Crystal; System; Method; Remark; Result
low-cristobalite SiO2(101) (single-silanol coverage: 4.9 nm⁻²); "band of the Hf-O stretch of O bonded to Hf and Zn (mixed with the Zn-O stretch of O bonded to Hf and Zn; Si-O stretch of OH bonded to Si; one mode per cell) at the reacting site after the step Zn-O-H* + HfCl4 → Zn-O-HfCl3* + HCl (earlier: ZnMe2 binds at O-H and loses Me as CH4, then H2O replaces the grafted group's Me with OH, releasing CH4), lateral cell size 1.6 nm²"; rev-vdW-DF2; "such values missed their lab check in r2SCAN+rVV10; the product may have lower forms"; harmonic frequency 914 cm-1
baddeleyite-type hafnium oxide; Ti replacing Hf next to interstitial H, charge 0, C1 symmetry, local vibrational mode: the 2nd highest of 3, a bend or wag of H across its bond to O; RPBE at r²SCAN's lattice; -; harmonic vibrational frequency 914 cm-1
germanium (Ge); substitutional Si impurity next to interstitial Li, at the measured lattice, charge +1, C2v symmetry, local vibrational mode: the 5th highest of 6, shared by the defect's Si and Li; r²SCAN; -; "harmonic vibrational frequency 358 cm-1; harmonic vibrational wavenumber after ⁷Li → ⁶Li substitution of the defect Li atom 366 cm-1; harmonic vibrational frequency with silicon-30 substituted for the defect's silicon-28 atom 353 cm-1"
amorphous Si3N4 surface carrying 4.3 × 10¹⁴ NH2/cm² and 4.3 × 10¹⁴ NH/cm²; band of the bend of NH bonded to Hf and Si (one mode per cell) at the reacting site after the step N-H* + Hf(NMe2)4 → N-Hf(NMe2)3* + HNMe2, lateral cell size 1.2 nm²; PBEsol; "such values missed their lab check in r2SCAN+rVV10; one small patch, and a learned potential made the glass; the product may have lower forms"; harmonic frequency 1013 cm-1
aluminum nitride (AlN); missing N atom next to interstitial H, charge -1, C1 but nearly Cs symmetry, local vibrational mode: the 2nd highest of 3; r²SCAN; -; "harmonic vibrational frequency 1301 cm-1; wavenumber ν̃ in the harmonic approximation for ²H on the defect's H site 970 cm-1"
Ru(0001) covered by a quarter monolayer of hcp-hollow O in a (2×2) structure; "band of the in-plane vibration of H bonded to three Ru (the higher in wavenumber of 2 such; one mode per cell) at the reacting site after the step RuCp2 → C10H9Ru* + H* (RuCp2 dissociates at a C-H bond of a ring), lateral cell size 1.0 nm²"; PBEsol; "such values missed their lab check in r2SCAN+rVV10; the product may have lower forms"; harmonic frequency 914 cm-1
zinc selenide (ZnSe); Li replacing Zn next to N replacing Se, charge -1, C3v symmetry, local vibrational mode: the highest of 3, 2-fold degenerate; HSE06 at r²SCAN's lattice; the cell may be too small; harmonic mode frequency ω (64-site supercell, Brillouin zone sampled at one point) 525 cm-1
H-terminated Si(111) (apart from the reaction site); band of the Si-H stretch of SiH bonded to three Si (2 modes per cell) at the reacting site after the step B2H6(g) → BH3* + BH3(g) (at two neighbouring top atoms (bare Si and bare Si)), lateral cell size 1.2 nm²; r²SCAN+rVV10; the product may have lower forms; "intensity-weighted mean harmonic frequency 2177 cm-1; anharmonic wavenumber ν̃_anh (Morse approximation) 2098 cm-1; harmonic wavenumber with deuterium substituted for hydrogen 1565 cm-1"
otherwise clean Si0.75Ge0.25(001)-2×1; band of the bend of SiH bonded to three Si (2 modes per cell) at the reacting site before the step Cl* + H* → HCl(g) (at the two atoms of one dimer (Si-Cl and Si-H)), 2.4 nm² cell; rev-vdW-DF2; -; intensity-weighted mean harmonic frequency 595 cm-1